Calculated properties

Q: What does DD-PBE0 on HSE06 geometries give for W in an interstitial position in zinc-blende gallium monoarsenide in #216 (charge +2, spin 1, about C3v symmetry, nucleus: As with 4 Ga at 2.38 to 2.47 Å, 5.07 Å from the atom with the most spin, mean of 3 alike) (remark: the isotropic part lacks core polarization)?
A: The isotropic part of the ⁷⁵As hyperfine interaction is 15.5 MHz and the axial hyperfine interaction parameter b for ⁷⁵As (where A∥ = a + 2b) is 4.06 MHz.